DFT results

Q: What does DD-PBE0 give for N on O's site in amorphous In-Ga-Zn oxide (In:Ga:Zn = 10:1:1) (at an O site originally bonded to Zn at 2.03 Å, In at 2.13 Å, In at 2.16 Å, In at 2.37 Å) (remark: a learned potential made the glass; not checked against measurements, and a related check on crystals missed; one site in one model)?
A: The energy of reaction of ½N2 with the oxygen vacancy of charge 0 to give a filled site of charge -1 (Fermi level at the bottom of the conduction band, negative if energetically favourable) is 0.67 eV and the energy of reaction of ½N2 with the oxygen vacancy of charge +2 to give a filled site of charge -1 (Fermi level at the bottom of the conduction band, negative if energetically favourable) is 0.58 eV.

Task: estimate the HISS result for fluorine substituting for oxygen in amorphous InGaZnO4 with a low density of 5.53 g/cm³ (where the removed O had bonds to Zn (1.82 Å), Ga (1.90 Å) and In (2.21 and 2.49 Å)) (remark: a learned potential made the glass; not checked against measurements; one site in one model).
Answer: energy of reaction of ½F2 with the oxygen vacancy of charge 0 to give a filled site of charge +1 (Fermi level at the bottom of the conduction band, negative if energetically favourable) -3.88 eV and energy of reaction of ½F2 with the oxygen vacancy of charge +2 to give a filled site of charge +1 (Fermi level at the bottom of the conduction band, negative if energetically favourable) -4.90 eV

Q: What does r2SCAN give for N on O's site in amorphous In-Ga-Zn oxide (In:Ga:Zn = 1:1:4) (at an O site originally bonded to Ga at 1.84 Å, Ga at 1.88 Å, Zn at 2.02 Å, Zn at 2.25 Å) (remark: a learned potential made the glass; not checked against measurements, and a related check on crystals missed; one site in one model; includes a lasting rearrangement of the glass)?
A: The energy of reaction of ½N2 with the oxygen vacancy of charge 0 to give a filled site of charge -1 (Fermi level at the bottom of the conduction band, negative if energetically favourable) is 0.27 eV and the energy of reaction of ½N2 with the oxygen vacancy of charge +2 to give a filled site of charge -1 (Fermi level at the bottom of the conduction band, negative if energetically favourable) is 0.42 eV.

Q: What does HISS give for nitrogen substituting for oxygen in amorphous indium gallium zinc oxide (In:Ga:Zn = 1:3:2) (site-averaged) (remark: a learned potential made the glass; not checked against measurements, and a related check on crystals missed)?
A: The energy of reaction of ½N2 with the oxygen vacancy of charge 0 to give a filled site of charge -1 (Fermi level at the bottom of the conduction band, negative if energetically favourable) is -0.63 eV and the energy of reaction of ½N2 with the oxygen vacancy of charge +2 to give a filled site of charge -1 (Fermi level at the bottom of the conduction band, negative if energetically favourable) is -2.22 eV.